The (110) surface of WGeSi in I4mm (11.5 Å film) was studied in GGA-PBE (remark: doubtful: it includes the strain energy of another functional's geometry), where its surface energy γ equals 1.96 J/m2. The (110) surface of CsCl-type PdCu (18.8 Å thick film) was studied in LDA (remark: doubtful: it includes the strain energy of another functional's geometry), where its surface energy γ equals 1.91 J/m2.